Computed values

## CaHg2Br6 [C2/c]
r2SCAN+rVV10 results
magnitude of e²qQ/h at the Hg site: 163 MHz
frequency of the uppermost Hg NQR line: 83.4 MHz

## K$_2$IrCuH$_6$ [P$\bar{3}$m1, No. 164]
r2SCAN results
magnitude of e²qQ/h at the Ir site: 6.04 MHz
frequency of the uppermost Ir NQR line: 3.02 MHz

## double perovskite LiSm$_2$IrO$_6$
r2SCAN results
magnitude of e²qQ/h at the Ir site: 484 MHz
frequency of the uppermost Ir NQR line: 244 MHz

## SrHgZn$_2$F$_8$ [I$\bar{4}$, No. 82]
r2SCAN results
magnitude of e²qQ/h at the Hg site: 12.9 MHz
frequency of the uppermost Hg NQR line: 6.45 MHz

## Cu2Au4Ga [I4/mmm]
r2SCAN results
magnitude of e²qQ/h at the Au site: 188 MHz
frequency of the uppermost Au NQR line: 103 MHz

## NbAuZn [I4mm, No. 107]
r2SCAN results
magnitude of e²qQ/h at the Au site: 103 MHz
frequency of the uppermost Au NQR line: 51.3 MHz

## RbHg$_2$F$_8$ [P$\bar{1}$, No. 2]
r2SCAN results
magnitude of e²qQ/h at the Hg site: 138 MHz
frequency of the uppermost Hg NQR line: 69.4 MHz

## Sr2AuRhO6 [C2/m]
r2SCAN results
magnitude of e²qQ/h at the Au site: 380 MHz
frequency of the uppermost Au NQR line: 192 MHz
EFG asymmetry parameter η at the Rh site: 0.09

## Ni$_2$IrPt [R$\bar{3}$m, No. 166]
r2SCAN results
magnitude of e²qQ/h at the Ir site: 143 MHz
frequency of the uppermost Ir NQR line: 71.7 MHz
platinum electric field gradient (V$_{zz}$): 4.18 ×10²¹ V/m²
EFG asymmetry parameter η at the Pt site: 0.00

## SrIrAs [I4$_1$md, No. 109]
r2SCAN results
magnitude of e²qQ/h at the Ir site: 379 MHz
frequency of the uppermost Ir NQR line: 214 MHz

## ordered MnCoIrGa$_{0.5}$Al$_{0.5}$ [P$\bar{4}$m2, No. 115]
r2SCAN results
magnitude of e²qQ/h at the Ir site: 83.8 MHz
frequency of the uppermost Ir NQR line: 42.0 MHz

## V6RuIr [Amm2]
r2SCAN results
magnitude of e²qQ/h at the Ir site: 117 MHz
frequency of the uppermost Ir NQR line: 60.8 MHz

## Sc$_2$HfIr$_3$ [Cmmm, No. 65]
r2SCAN results
magnitude of e²qQ/h at the Hf site: 539 MHz
frequency of the uppermost Hf NQR line: 112 MHz

## CsAu$_2$F$_7$ [C2/c, No. 15]
r2SCAN results
magnitude of e²qQ/h at the Au site: 327 MHz
frequency of the uppermost Au NQR line: 177 MHz

## Ti$_3$Ir$_2$Au$_3$ [P$\bar{6}$2m, No. 189]
r2SCAN results
magnitude of e²qQ/h at the Ir site: 77.2 MHz
frequency of the uppermost Ir NQR line: 38.6 MHz
gold electric field gradient (V$_{zz}$): 19.7 ×10²¹ V/m²
EFG asymmetry parameter η at the Au site: 0.41
magnitude of e²qQ/h at the Au site: 260 MHz
frequency of the uppermost Au NQR line: 134 MHz

## CuAuBr$_4$ [C2/c, No. 15]
r2SCAN+rVV10 results
magnitude of e²qQ/h at the Au site: 49.2 MHz
frequency of the uppermost Au NQR line: 27.8 MHz